When the 151Eu Mössbauer spectrum of Cd2Eu2As3 (C2/m) is calculated with r²SCAN+rVV10, the mean IS (vs. EuF3) is -10.7 mm/s.
When the 151Eu Mössbauer spectrum of Eu2TiSbO7 (Ima2) is calculated with r2SCAN, the mean IS (vs. EuF3) is -6.0 mm/s.
We ran r2SCAN on the 151Eu Mössbauer spectrum of Au2Eu3 (R-3) and found that its mean IS (vs. EuF3) is -6.3 mm/s.
When the 151Eu Mössbauer spectrum of Eu3LiSiO4Cl3 (Pmna) is calculated with r2SCAN, the mean IS (vs. EuF3) is -13.9 mm/s.
We ran r2SCAN on the 151Eu Mössbauer spectrum of Ga8Eu3 (Immm) and found that its mean IS (vs. EuF3) is -9.5 mm/s.
We ran r2SCAN on the 151Eu Mössbauer spectrum of V4GdEu3O16 (C222) and found that its mean IS (vs. EuF3) is 1.6 mm/s.
We ran r2SCAN on the 151Eu Mössbauer spectrum of Eu2K5Si4O13F (P21/m) and found that its mean IS (vs. EuF3) is 2.2 mm/s.
When the 151Eu Mössbauer spectrum of InEu2SbO7 (Imma) is calculated with r2SCAN, the mean IS (vs. EuF3) is 0.5 mm/s.
When the 151Eu Mössbauer spectrum of ZnEu2BaO5 (Pnma) is calculated with r2SCAN, the mean IS (vs. EuF3) is 1.6 mm/s.
We ran r²SCAN+rVV10 on the 151Eu Mössbauer spectrum of Al2Eu3As4 (C2/c) and found that its mean IS (vs. EuF3) is -10.6 mm/s.
When the 151Eu Mössbauer spectrum of Eu3Al2P4 (C2/c) is calculated with r2SCAN, the mean IS (vs. EuF3) is -10.2 mm/s.
We ran r2SCAN on the 151Eu Mössbauer spectrum of Eu2TlIn3 (P3m1) and found that its mean IS (vs. EuF3) is -10.6 mm/s.
We ran r2SCAN on the 151Eu Mössbauer spectrum of Eu2Mo2O7 (R-3m) and found that its mean IS (vs. EuF3) is -3.8 mm/s.
When the 151Eu Mössbauer spectrum of In3Eu8 (P-1) is calculated with r2SCAN, the mean IS (vs. EuF3) is -6.8 mm/s.
We ran r2SCAN on the 151Eu Mössbauer spectrum of Eu5Nb4O15 (P-3m1) and found that its mean IS (vs. EuF3) is -12.4 mm/s.
When the 151Eu Mössbauer spectrum of Sn5Pt3Eu2 (Cmc21) is calculated with r2SCAN, the mean IS (vs. EuF3) is -9.1 mm/s.
When the 151Eu Mössbauer spectrum of Al8GdEu3 (R3m) is calculated with r2SCAN, the mean IS (vs. EuF3) is -6.3 mm/s.
We ran r2SCAN on the 151Eu Mössbauer spectrum of Eu2GeMoO8 (I-4) and found that its mean IS (vs. EuF3) is 1.4 mm/s.
When the 151Eu Mössbauer spectrum of Eu2RhIrSn4 (Amm2) is calculated with r2SCAN, the mean IS (vs. EuF3) is -8.9 mm/s.
We ran r2SCAN on the 151Eu Mössbauer spectrum of Pt4EuB (P6/mmm) and found that its mean IS (vs. EuF3) is -6.8 mm/s.
When the 151Eu Mössbauer spectrum of Eu2LiGe3 (Pnnm) is calculated with r2SCAN, the mean IS (vs. EuF3) is -9.0 mm/s.
We ran r2SCAN on the 151Eu Mössbauer spectrum of Pb3Eu5 (I4/mcm) and found that its mean IS (vs. EuF3) is -8.4 mm/s.
When the 151Eu Mössbauer spectrum of CrEu6Si2S14 (P3) is calculated with r2SCAN, the mean IS (vs. EuF3) is -5.1 mm/s.
We ran r2SCAN on the 151Eu Mössbauer spectrum of Sn9Eu5Li6 (Cmcm) and found that its mean IS (vs. EuF3) is -10.4 mm/s.